r2SCAN run on trigonal FeAu3C6N6 (P-31m, No. 162) finished: density of states within about 0.4 eV of the Fermi level = 0.394 states/eV per atom, spin polarisation near the Fermi level = -37.39 %, largest spin moment on one atom = 0.339 μB
rev-vdW-DF2 run on Ta4Te7S (Pm), +4.5% biaxial strain in the (001) plane, other dimensions held finished: density of states within about 0.4 eV of the Fermi level = 0.594 states/eV per atom, energy relative to the unstrained cell = 44.25 meV/atom, mean in-plane stress, positive in tension = 5.587 GPa